Calculated properties

At the HSE06 ΔSCF on r2SCAN+rVV10 geometries level, a surface Al atom (bonded to 3 O, and to Cl of the adsorbate; 0.5 Å above the adsorbate-free surface's top heavy atom) beside reacted SiCl4 (split into Cl3Si (on Al and O) and Cl (on Al)) on clean (0001) face of Al2O3 in the alpha phase (surface coverage 0.73 nm⁻²) (remark: its lab check passed, but had no case like this; other products may be lower) shows an Al 2p3/2 BE shift from the substrate signal of -0.81 eV.